Ti2TaNi3Ge3 in Amm2 was studied in PET-OMat-S (machine-learned potential), where its formation energy equals -0.54 eV per atom.

In2GaN2As in Imm2 was studied in PET-MAD-S 1.6 (machine-learned potential), where its formation energy equals -0.20 eV per atom.